First-principles data

## lithium silver germanide Li2AgGe (R-3m), r2SCAN-optimized geometry
HSE06 results
ballistic conductance per unit area across the (0001) plane: 0.171 ×10¹⁵ S/m²
ballistic conductance per unit area across the (10-10) plane: 0.395 ×10¹⁵ S/m²
ballistic conductance per unit area across the (11-20) plane: 0.386 ×10¹⁵ S/m²
ballistic conductance per unit area across the (10-11) plane: 0.394 ×10¹⁵ S/m²

## lutetium palladium silicide LuPd2Si (Pnma), structure relaxed with r2SCAN, axes chosen so that a > b > c
PBEsol results
ballistic conductance per unit area across the (001) plane: 0.205 ×10¹⁵ S/m²
ballistic conductance per unit area across the (100) plane: 0.230 ×10¹⁵ S/m²
ballistic conductance per unit area across the (010) plane: 0.355 ×10¹⁵ S/m²
ballistic conductance per unit area across the (110) plane: 0.291 ×10¹⁵ S/m²
ballistic conductance per unit area across the (101) plane: 0.221 ×10¹⁵ S/m²
ballistic conductance per unit area across the (011) plane: 0.262 ×10¹⁵ S/m²

## Nb3Si (I-4), r2SCAN structure
PBEsol results
ballistic conductance per unit area across the (001) plane: 0.203 ×10¹⁵ S/m²
ballistic conductance per unit area across the (100) plane: 0.242 ×10¹⁵ S/m²
ballistic conductance per unit area across the (110) plane: 0.242 ×10¹⁵ S/m²
ballistic conductance per unit area across the (101) plane: 0.219 ×10¹⁵ S/m²
ballistic conductance per unit area across the (111) plane: 0.224 ×10¹⁵ S/m²

## intermetallic LaNiSn2 (Cmcm), crystal structure from r2SCAN, cell edges a, c, b in order of increasing length
HSE06 results
ballistic conductance per unit area across the (111) plane: 0.437 ×10¹⁵ S/m²

## calcium palladium germanide Ca2Pd2Ge (Fdd2), at the r2SCAN equilibrium geometry, lattice constants ordered c < a < b
r2SCAN + SOC results
ballistic conductance per unit area across the (001) plane: 0.0773 ×10¹⁵ S/m²
ballistic conductance per unit area across the (100) plane: 0.141 ×10¹⁵ S/m²
ballistic conductance per unit area across the (010) plane: 0.163 ×10¹⁵ S/m²
ballistic conductance per unit area across the (110) plane: 0.153 ×10¹⁵ S/m²
ballistic conductance per unit area across the (101) plane: 0.0968 ×10¹⁵ S/m²
ballistic conductance per unit area across the (011) plane: 0.0930 ×10¹⁵ S/m²

## WC-type NbN (P-6m2), r2SCAN structure
HSE06 results
remark: its Fermi surface is small, so slight doping could change this greatly
ballistic conductance per unit area across the (0001) plane: 0.0242 ×10¹⁵ S/m²
ballistic conductance per unit area across the (10-10) plane: 0.0355 ×10¹⁵ S/m²
ballistic conductance per unit area across the (11-20) plane: 0.0355 ×10¹⁵ S/m²
ballistic conductance per unit area across the (10-11) plane: 0.0313 ×10¹⁵ S/m²

## CrB-type nickel monoboride
RPBE results
remark: not checked against measurements
ballistic conductance per unit area across the (111) plane: 0.649 ×10¹⁵ S/m²
direction-averaged specific Sharvin conductance: 0.664 ×10¹⁵ S/m²

## B1 yttrium monosulphide
PBEsol results
remark: not checked against measurements
ballistic conductance per unit area across the (001) plane: 0.718 ×10¹⁵ S/m²
ballistic conductance per unit area across the (110) plane: 0.783 ×10¹⁵ S/m²
ballistic conductance per unit area across the (111) plane: 0.807 ×10¹⁵ S/m²
direction-averaged specific Sharvin conductance: 0.772 ×10¹⁵ S/m²